At the r2SCAN+rVV10 level, initially unpassivated copper (100) surface with oxygen adsorbed to an areal density of 7.9 atoms/nm² (1.01 nm² cell) (remark: from a provisional projection) shows a mean ICOHP of the intact back bonds to Cu before the modification (surface Cu bonded to 2 O of the added atoms) of -0.91 eV and a mean ICOHP of the intact back bonds to Cu after the modification (surface Cu bonded to 2 O of the added atoms) of -0.62 eV. At the r2SCAN on r2SCAN+rVV10 geometries level, a C atom (in C2H4; bonded to 2 H and C, and to Si of the surface) of reacted C2H4 (inserted into a surface Si-O bond) on dehydrated a-SiO$_2$ surface carrying free OH groups (1.4 per nm²) alongside strained, exposed Si atoms (coverage 0.69 per nm²) (remark: one small patch, and a learned potential made the glass; the surface is metastable, as it has a lower form; other products may be lower) shows a Bader charge of C (ground state) of -0.69 e, a Bader charge of C (with the core hole, counting its charge) of -1.38 e and an adsorbate's gain of Bader electrons with the core hole (which overstates the charge transfer) of 0.30. According to LAK on r2SCAN geometries, an O atom (bonded to 1 In, 1 Ga and 2 Zn; 2.78 Å from the defect) at an O vacancy (charge +2; the missing O was bonded to 2 Ga and 1 Zn; nearest metals Ga at 1.9 Å, Ga at 2.0 Å, Zn at 2.7 Å, Zn at 2.8 Å and Zn at 3.2 Å) in a-InGaZnO$_4$ (cooling rate 3 K/ps) (remark: such values missed their lab check; a learned potential made the glass; the sign means little, as η is near 1) has a quadrupole coupling C_Q of ¹⁷O of -2.62 MHz. At the r2SCAN+rVV10 level, 5-atom Al cluster on the Ru(0001) surface (lowest heaped or upright form) shows a shortest Al-Al distance within the cluster of 2.53 Å, a shortest distance to a surface Ru atom of 2.40 Å, a net Hirshfeld spin moment on the cluster of 0.0 μB and an adhesion energy against the free cluster frozen in this shape (positive if bound) of 13.68 eV. According to r2SCAN+rVV10 with HSE06 band edges, vanadium incorporated on the Ge sublattice in cristobalite-like germanium diselenide in I$\bar{4}$2d (with the pure elements as reservoirs) (remark: not checked against measurements) has a formation energy with Fermi level in mid gap of -0.83 eV and a most stable charge with Fermi level in mid gap of 0.00 e. At the BEEF-vdW on rescaled rev-vdW-DF2 geometries level, stepped Mo(321) with one Mo atom at a depth of 4.0 Å replaced by Cu (remark: the same calculation in rev-vdW-DF2 missed its lab check on pure metals) shows a substitution energy (Cu taken from solid Cu, Mo returned to solid Mo) of 1.09 eV. According to r2SCAN+rVV10, a surface Si atom (bonded to 3 N, and to P of the adsorbate; 0.3 Å below the adsorbate-free surface's top heavy atom) beside intact adsorbed PH3 on adsorbate-free β-Si$_3$N$_4$(0001) (coverage 0.67 per nm²) (remark: the surface is metastable, as it has a lower form; at best metastable, as a reacted form is lower) has a shortest bond length Si-N of 1.62 Å, a longest bond length Si-N of 1.81 Å and a bond length Si-P (to the adsorbate) of 2.33 Å. According to LAK, orthorhombic YOsB$_4$ in Pbam (r2SCAN structure, axes c < a < b) has a mean Fermi velocity of 5.28 ×10⁵ m/s. According to rev-vdW-DF2, the reaction cyclo[CH(SiI$_2$)CHCHCHCH]* → cyclo[CH(SiI)CHCHCHCH]* + I* on Si-terminated NbSi$_2$(10$\bar{1}$2) has a I-Si distance in the transition state (breaking bond) of 3.84 Å, a magnitude of the transition state's imaginary frequency (rigid slab) of 15 cm-1, a net Bader charge on the adsorbate in the transition state of -1.87 e and a zero-point correction to the forward barrier of 0.00 eV. According to transition-state theory on rev-vdW-DF2//r2SCAN+rVV10, the etch step *WO + *F → WOF(g) (the W is an adatom, and takes F from the terrace) on W(110) with 3.5 F per nm² on its terrace (1.13 nm² cell) (remark: not checked against measurements; a higher saddle may lie on the way; the products lie above the transition state; the saddle may be that of another motion) has a log10 of the rate constant of crossing the barrier in s⁻¹ (25 °C) of 6.4, a log10 of the rate constant of crossing the barrier in s⁻¹ (250 °C) of 9.2 and a log10 of the rate constant of crossing the barrier in s⁻¹ (600 °C) of 10.7. At the PBEsol on HSE06 geometries level, the C$_\text{O}$–C$_\text{O}$ pair in beta-gallium oxide (charge -1, spin 1/2, on the O site with 3 Ga at a mean 1.87 Å and the O site with 3 Ga at a mean 1.87 Å, about C2h symmetry, nucleus: Ga with 3 O at 1.85 to 1.87 Å and 1 C at 1.99 Å, 1.99 Å from the atom with the most spin, mean of 4 alike) (remark: the isotropic part lacks core polarization) shows an isotropic ⁶⁹Ga hyperfine coupling a of 520 MHz and an axial ⁶⁹Ga hyperfine coupling b (A∥ = a + 2b) of 27.3 MHz. According to r2SCAN on r2SCAN+rVV10 geometries, Ta-substituted 2H-MoSe$_2$ (P63/mmc, 2% of Mo replaced, N_Ta = 3.2×10²⁰ cm⁻³) (bulk layered crystal, periodic array of neutral dopants, at the undoped r2SCAN+rVV10 lattice, no spin-orbit coupling) (remark: not checked against measurements) has a Fermi level below the valence band edge of 0.160 eV and a Fermi level below the conduction band edge of 1.137 eV. According to r2SCAN, an O atom (bonded to 1 In, 1 Ga and 2 Zn; 3.47 Å from the defect) at an O vacancy (charge 0; the missing O was bonded to 2 In, 1 Ga and 1 Zn; nearest metals Zn at 1.8 Å, In at 1.8 Å, Ga at 2.3 Å, In at 2.6 Å and Zn at 3.3 Å) in In-Ga-Zn oxide (amorphous, 1:3:6 metal atomic ratio) (remark: not checked against measurements; a learned potential made the glass; it may ionize in a larger cell; with the core hole its sign may differ) has an initial-state O 1s binding-energy shift (relative to its element's mean in the defect-free film) of 0.00 eV and an initial-state O 1s binding-energy shift (relative to the same atom without the defect) of 0.16 eV. According to r2SCAN+rVV10, wurtzite ZnO with hafnium substituted on 4.17% of cation sites and a compensating cation-vacancy concentration of 4.17% of cation sites (stress-free, one quasi-random Zn44Hf2O48 cell) (remark: not checked against measurements) has a static permittivity perpendicular to c (at fixed strain) of 9.00 and a static permittivity along c (at fixed strain) of 10.80. According to LDA on rescaled PBEsol geometries, the B step (close-packed, with a triangular microfacet) on the (111) surface of NiSi2 (fluorite structure, unreconstructed, terrace ending in a whole Si-Ni-Si layer, one layer high, from the vicinal (331) surface with terraces 7.7 Å wide, third lowest-energy edge termination in PBEsol at midway chemical potentials, whose least coordinated atom is Si with 4 neighbours, with 1 more Si atom per period than the crystal and its terraces would have) (remark: such dipoles came out smaller than the few measured ones) has a step dipole moment per period (positive if it lowers the work function) of -0.316 D. According to HSE06, polar orthorhombic (Pca21) ZrO2 with Y on 6.25% of the cation sites, Si on 3.12% of the cation sites and compensating vacancies on 1.56% of the O sites (stress-free, one quasi-random Zr29Y2SiO63 cell, single domain, axis 1 the long one and 3 along the polarization as counted from fluorite) (remark: not checked against measurements) has an elastic constant C11 of 310 GPa, an elastic constant C22 of 371 GPa, an elastic constant C33 of 379 GPa, an elastic constant C23 of 124 GPa, an elastic constant C13 of 100 GPa and an elastic constant C12 of 120 GPa.